Formula & System & Functional & Remark & Work function of the surface without the monolayer [eV] \\
\hline
clean iridium (111) surface & ordered monolayer of the phosphonic acid C10H6F17O3P (R-PO(OH)2 → RPO3H* + ½ H2, R = 1H,1H,2H,2H-perfluorodecyl), surface density 3.14 molecules per nm², 2 in each cell & r2SCAN+rVV10 on rev-vdW-DF2 geometries & not checked against measurements & 5.64 \\